ordered Ga0.5Al0.5N (space group Pmc21), Fe_Ga defect, 1-in-8 replacement by DFT-PBE -> net spin moment of the cell 5 μB, largest spin moment on one atom 3.752 μB
MoCrS2Se2 (space group P3m1), neutral Cr vacancy, 24-atom cell by DFT (LDA) (remark: doubtful) -> net spin moment of the cell 1.932 μB
Bi2CoAlO6 (space group Pmm2), neutral Vac_O defect (next to 1 Al), supercell size: 30 atoms by r2SCAN+rVV10 (remark: not the ground state) -> net spin moment of the cell 10 μB, largest spin moment on one atom 2.839 μB
zircon-type HfSiO4, Nb_Hf defect, 1-in-6 replacement by BLYP -> net spin moment of the cell 1 μB, largest spin moment on one atom 0.747 μB
ordered Hf0.5Ti0.5O2 (space group P21/m), N_O defect (next to 1 Ti), 1-in-32 replacement by DFT-r2SCAN -> net spin moment of the cell 1 μB, largest spin moment on one atom 0.543 μB
zinc-blende InAs (space group F-43m), neutral Vac_As defect, supercell size: 32 atoms by DFT-PBEsol (remark: doubtful) -> net spin moment of the cell 0.270 μB, largest spin moment on one atom 0.015 μB
CsCaBr3 (space group P63/mmc), neutral Vac_Ca defect, supercell size: 30 atoms by PBE+D3 -> net spin moment of the cell 2 μB
Y3ScO6 (space group P3m1), Cl substituting for O (next to 4 Y), 1 in 18 by DFT (LDA) -> net spin moment of the cell 0.998 μB, largest spin moment on one atom 0.199 μB